Calculated properties

Within PBEsol+DMFT, rhombohedral CoFe2Ni2Pt3 [#160] is found to have a largest lasting magnetic moment of any d shell in the paramagnetic regime of 2.520 Bohr magnetons and a largest unscreened (instantaneous) d-shell local moment of 2.768 Bohr magnetons.
orthorhombic Al2Co2NiTi [#38] was studied in PBEsol+DMFT, where its largest lasting magnetic moment of any d shell in the paramagnetic regime equals 0.237 Bohr magnetons, its largest unscreened (instantaneous) d-shell local moment equals 1.591 Bohr magnetons and its quasiparticle mass enhancement 1/Z equals 1.388.
Within PBEsol+DMFT, rhombohedral CoO6TiY2 [#148] is found to have a largest lasting magnetic moment of any d shell in the paramagnetic regime of 2.802 Bohr magnetons and a largest unscreened (instantaneous) d-shell local moment of 2.841 Bohr magnetons.
tetragonal GaMnNi6 [#123] (-2.4% uniaxial strain along [001]) was studied in PBEsol+DMFT, where its largest lasting magnetic moment of any d shell in the paramagnetic regime equals 3.250 Bohr magnetons and its largest unscreened (instantaneous) d-shell local moment equals 3.483 Bohr magnetons.
Within PBEsol+DMFT, monoclinic Co2FeNiPt4 [#10] (+1% biaxial strain in the (100) plane) is found to have a largest lasting magnetic moment of any d shell in the paramagnetic regime of 2.667 Bohr magnetons and a largest unscreened (instantaneous) d-shell local moment of 2.881 Bohr magnetons.
Within PBEsol+DMFT, tetragonal Al6Fe5Mn [#123] is found to have a largest lasting magnetic moment of any d shell in the paramagnetic regime of 2.104 Bohr magnetons and a largest unscreened (instantaneous) d-shell local moment of 2.636 Bohr magnetons.
tetragonal FeNi4SnZn2 [#123] (on the lattice of FeIr4Zn2Sn) was studied in PBEsol+DMFT, where its largest lasting magnetic moment of any d shell in the paramagnetic regime equals 2.691 Bohr magnetons and its largest unscreened (instantaneous) d-shell local moment equals 2.839 Bohr magnetons.
tetragonal CrGa [#119] was studied in PBEsol+DMFT, where its largest lasting magnetic moment of any d shell in the paramagnetic regime equals 2.824 Bohr magnetons and its largest unscreened (instantaneous) d-shell local moment equals 3.276 Bohr magnetons.
Within PBEsol+DMFT, half-Heusler TiPtGe [F-43m] (+1.2% shear strain between [001] and [110]) is found to have a largest lasting magnetic moment of any d shell in the paramagnetic regime of 0.000 Bohr magnetons and a largest unscreened (instantaneous) d-shell local moment of 1.573 Bohr magnetons.
Within PBEsol+DMFT, orthorhombic Au4Rh [#71] is found to have a largest lasting magnetic moment of any d shell in the paramagnetic regime of 0.296 Bohr magnetons, a largest unscreened (instantaneous) d-shell local moment of 1.241 Bohr magnetons and a quasiparticle mass enhancement 1/Z of 1.323.
Within PBEsol+DMFT, tetragonal NiPd4Pt5 [#123] (on the lattice of Pt5NiCu4) is found to have a largest lasting magnetic moment of any d shell in the paramagnetic regime of 0.250 Bohr magnetons, a largest unscreened (instantaneous) d-shell local moment of 1.056 Bohr magnetons and a quasiparticle mass enhancement 1/Z of 1.143.
NiAl2S4 [C2/m] was studied in PBEsol+DMFT (remark: not the ground state), where its largest lasting magnetic moment of any d shell in the paramagnetic regime equals 0.903 Bohr magnetons and its largest unscreened (instantaneous) d-shell local moment equals 1.255 Bohr magnetons.